Computed values

With transition-state theory on r2SCAN+rVV10, we obtain for the reaction O-H* + MoOCl4 → O-MoOCl3* + HCl on TiN(111) terminated by a full O overlayer where the next N plane would sit, with one H per three O (lateral cell area 0.93 nm², under 10 Pa of gas) (remark: this method missed its lab check on sticking probabilities; a lower path may exist; includes a rearrangement of the surface; with estimated vibrations) an Arrhenius activation energy of the reaction from the adsorbed state at 250 °C of 0.53 eV, a log10(A / s⁻¹) for the reaction from the adsorbed state at 250 °C of 13.9 and a log10 of the rate constant from the adsorbed state in s⁻¹ at 250 °C of 8.7.
Calculations on the reaction O-H* + HfI4 → O-HfI3* + HI at a full inhibitor layer of butanethiol (bound by BuSH + OH* → C4H9S* + H2O; 3.3 per nm²), less one molecule per cell, on OH-terminated amorphous HfO2 (6.7 OH nm⁻²) (lateral cell area 1.19 nm², under 10 Pa of gas) with transition-state theory on optB88-vdW//r2SCAN+rVV10 (remark: not checked against measurements; an unconfirmed saddle; one patch of a glass that a learned potential made; with estimated vibrations) yield an Arrhenius activation energy of the reaction from the adsorbed state at 250 °C of 0.64 eV, a log10 of the rate constant from the adsorbed state in s⁻¹ at 250 °C of 6.9, a log10 of the backward rate constant (s⁻¹) at 250 °C of 11.2 and a lg of the reactive collision probability at the surface at 250 °C of 0.0.
With transition-state theory on rev-vdW-DF2//r2SCAN+rVV10, we obtain for the reaction [C2H3O2]* + MoO2Cl2 → Cl* + [C2H3O2]MoO2Cl* at a full inhibitor layer of acetic acid (bound by AcOH → C2H3O2* + ½ H2; 7.4 per nm²), less one molecule per cell, on clean W(110) surface (lateral cell area 1.48 nm², under 10 Pa of gas) (remark: not checked against measurements; from a constrained structure, not a true saddle; with estimated vibrations) an Arrhenius activation energy of the reaction from the adsorbed state at 400 °C of 1.26 eV, a log10 of the rate constant from the adsorbed state in s⁻¹ at 400 °C of 3.8, a log10 of the backward rate constant (s⁻¹) at 400 °C of 10.5 and a base-10 logarithm of the per-site forward rate in s⁻¹ at 400 °C, assuming no reverse reaction of -3.9.
Calculations on the reaction Mo(CO)6 → Mo(CO)5* + CO on SiOCH model surface of methylated a-SiO2 (2.8 Si-CH3/nm², 1.4 OH/nm²) (lateral cell area 1.45 nm², under 10 Pa of gas) with transition-state theory on HSE06-D3(BJ)//r2SCAN+rVV10 (remark: r2SCAN+rVV10 missed its lab check on sticking probabilities; one patch of a glass that a learned potential made; the slab may have a lower form) yield an Arrhenius activation energy of the reaction from the adsorbed state at 250 °C of 1.33 eV, a log10 of the rate constant from the adsorbed state in s⁻¹ at 250 °C of 0.8, a log10 of the backward rate constant (s⁻¹) at 250 °C of 10.1 and a lg of the reactive collision probability at the surface at 250 °C of -10.4.
With transition-state theory on r2SCAN+rVV10, we obtain for the reaction [C5H9O2]* + HfCl4 → Cl* + [C5H9O2]HfCl3* at a full inhibitor layer of pivalic acid (bound by tBuCOOH → C5H9O2* + ½ H2; 3.4 per nm²) on clean Cu(111) surface (lateral cell area 1.48 nm², under 10 Pa of gas) (remark: not checked against measurements; from a constrained structure, not a true saddle; the top may be a constrained point on the way into the layer; with estimated vibrations) an Arrhenius activation energy of the reaction from the adsorbed state at 250 °C of 0.54 eV, a log10(A / s⁻¹) for the reaction from the adsorbed state at 250 °C of 13.6, a log10 of the rate constant from the adsorbed state in s⁻¹ at 250 °C of 8.4 and a base-10 logarithm of the per-site forward rate in s⁻¹ at 250 °C, assuming no reverse reaction of -1.7.
Calculations on the reaction OH* + Hacac → acac* + H2O (Hacac = acetylacetone (enol)) on OH-terminated amorphous TiO2 (4.1 OH nm⁻²) (lateral cell area 1.46 nm², under 10 Pa of gas) with transition-state theory on ωB97M-V//r2SCAN+rVV10 (remark: r2SCAN+rVV10 missed its lab check on sticking probabilities; one patch of a glass that a learned potential made; with estimated vibrations) yield an Arrhenius activation energy of the reaction from the adsorbed state at 250 °C of 0.07 eV, a log10 of the rate constant from the adsorbed state in s⁻¹ at 250 °C of 12.2, a log10 of the backward rate constant (s⁻¹) at 250 °C of 12.0 and a lg of the reactive collision probability at the surface at 250 °C of -2.2.
Calculations on the reaction [C2H3O2]* + Mo(cht)(CO)3 → [C2H3O2]Mo(cht)(CO)2* + CO (Mo(cht)(CO)3 = tricarbonyl(cycloheptatriene)molybdenum) at a full inhibitor layer of acetic acid (bound by AcOH + NH2* → C2H3O2* + NH3; 4.3 per nm²) on amorphous Si3N4 film surface with NH2 and NH site densities of 4.3 and 4.3 nm⁻², respectively (lateral cell area 1.16 nm², under 10 Pa of gas) with transition-state theory on optB88-vdW//r2SCAN+rVV10 (remark: not checked against measurements; an unconfirmed saddle; its edge-sharing tetrahedra may be unusually reactive; one patch of a glass that a learned potential made; the slab has a lower form; with estimated vibrations) yield an Arrhenius activation energy of the reaction from the adsorbed state at 250 °C of 1.80 eV, a log10 of the rate constant from the adsorbed state in s⁻¹ at 250 °C of -4.3, a log10 of the backward rate constant (s⁻¹) at 250 °C of 8.9 and a lg of the reactive collision probability at the surface at 250 °C of -13.0.
With transition-state theory on r2SCAN+rVV10, we obtain for the reaction [C4H10O3P]H* + Ru(EtCp)2 → [C4H10O3P]Ru(EtCp)* + EtCpH (Ru(EtCp)2 = bis(ethylcyclopentadienyl)ruthenium) at a full inhibitor layer of butylphosphonic acid (bound by BuPO3H2 → PC4H10O3* + ½ H2; 5.7 per nm²) on clean Ru(0001) surface (lateral cell area 1.57 nm², under 10 Pa of gas) (remark: not checked against measurements; from a constrained structure, not a true saddle; the reference layer relaxed to a lower form; with estimated vibrations) an Arrhenius activation energy of the reaction from the adsorbed state at 250 °C of 7.36 eV, a log10(A / s⁻¹) for the reaction from the adsorbed state at 250 °C of 12.8, a log10 of the rate constant from the adsorbed state in s⁻¹ at 250 °C of -58.0 and a lg of the reactive collision probability at the surface at 250 °C of -69.8.
Calculations on the reaction O-H* + MoCl5 → O-MoCl4* + HCl at a full inhibitor layer of benzotriazole (bound by benzotriazole + OH* → C6H4N3* + H2O; 3.6 per nm²), less one molecule per cell, on OH-terminated amorphous Al2O3 (7.2 OH nm⁻²) (lateral cell area 1.11 nm², under 10 Pa of gas) with transition-state theory on r2SCAN+rVV10 (remark: not checked against measurements; from a constrained structure, not a true saddle; one patch of a glass that a learned potential made; the slab has a lower form; the true top may be higher; with estimated vibrations) yield an Arrhenius activation energy of the reaction from the adsorbed state at 400 °C of 1.15 eV, a log10(A / s⁻¹) for the reaction from the adsorbed state at 400 °C of 12.6, a log10 of the rate constant from the adsorbed state in s⁻¹ at 400 °C of 3.9 and a lg of the reactive collision probability at the surface at 400 °C of -3.6.
Calculations on the reaction MoOCl4 → MoOCl3* + Cl* on amorphous MoO3 with 4.1 × 10¹⁴ OH/cm² (model of Mo native oxide) (lateral cell area 1.46 nm², under 10 Pa of gas) with transition-state theory on HSE06-D3(BJ)//r2SCAN+rVV10 (remark: r2SCAN+rVV10 missed its lab check on sticking probabilities; from a constrained structure, not a true saddle; one patch of a glass that a learned potential made; with estimated vibrations) yield an Arrhenius activation energy of the reaction from the adsorbed state at 250 °C of 0.83 eV, a log10 of the rate constant from the adsorbed state in s⁻¹ at 250 °C of 4.4, a log10 of the backward rate constant (s⁻¹) at 250 °C of 5.5 and a base-10 logarithm of the per-site forward rate in s⁻¹ at 250 °C, assuming no reverse reaction of -0.1.
Calculations on the reaction O-H* + HfCp2Me2 → O-Hf(C5H5)2Me* + CH4 (HfCp2Me2 = bis(cyclopentadienyl)dimethylhafnium) on amorphous Ta2O5 with 4.7 OH per nm² (1.27 nm² cell, gas at 10 Pa) with transition-state theory on HSE06-D3(BJ)//r2SCAN+rVV10 (remark: r2SCAN+rVV10 missed its lab check on sticking probabilities; one patch of a glass that a learned potential made; the saddle covers only part of the step; the slab has a lower form) yield an Arrhenius activation energy of the reaction from the adsorbed state at 250 °C of 0.35 eV, a log10 of the rate constant from the adsorbed state in s⁻¹ at 250 °C of 9.1, a log10 of the backward rate constant (s⁻¹) at 250 °C of -9.8 and a lg of the reactive collision probability at the surface at 250 °C of 0.0.
With transition-state theory on HSE06-D3(BJ)//r2SCAN+rVV10, we obtain for the reaction O-H* + HfCp(OMe)3 → O-Hf(C5H5)(OMe)2* + MeOH (HfCp(OMe)3 = (cyclopentadienyl)trimethoxohafnium) on Cu native-oxide surrogate, Cu2O(100) with 5.6 bridging OH per square nanometer (lateral cell area 1.43 nm², under 10 Pa of gas) (remark: r2SCAN+rVV10 missed its lab check on sticking probabilities) an Arrhenius activation energy of the reaction from the adsorbed state at 250 °C of 0.11 eV, a log10 of the rate constant from the adsorbed state in s⁻¹ at 250 °C of 12.3, a log10 of the backward rate constant (s⁻¹) at 250 °C of 9.7 and a lg of the reactive collision probability at the surface at 250 °C of 0.0.
With transition-state theory on HSE06-D3(BJ)//r2SCAN+rVV10, we obtain for the reaction C2H3O2* + H2O → AcOH + OH* at a full inhibitor layer of acetic acid (bound by AcOH + OH* → C2H3O2* + H2O; 3.4 per nm²) on amorphous WO3 with 4.1 OH per nm² (a model of tungsten's native oxide) (1.46 nm² cell, gas at 10 Pa) (remark: r2SCAN+rVV10 missed its lab check on layers' densities and losses; a higher saddle may lie on the way; one patch of a glass that a learned potential made; other bonds change too) an Arrhenius activation energy of the reaction from the adsorbed state at 250 °C of 1.81 eV, a log10 of the rate constant from the adsorbed state in s⁻¹ at 250 °C of -4.8 and a log10 of the backward rate constant (s⁻¹) at 250 °C of -7.3.
Calculations on the reaction RuCp2 → C10H9Ru* + H* (by C-H scission, with further changes of bonds; RuCp2 = bis(cyclopentadienyl)ruthenium) on bare C54-TiSi2(001) slab (lateral cell area 1.57 nm², under 10 Pa of gas) with transition-state theory on rev-vdW-DF2//r2SCAN+rVV10 (remark: this method missed its lab check on sticking probabilities; a higher saddle may lie on the way; includes a rearrangement of the surface; other bonds change too; the adsorbed molecule has a nearly broken bond; the slab has a lower form) yield an Arrhenius activation energy of the reaction from the adsorbed state at 250 °C of 0.19 eV and a log10 of the rate constant from the adsorbed state in s⁻¹ at 250 °C of 11.3.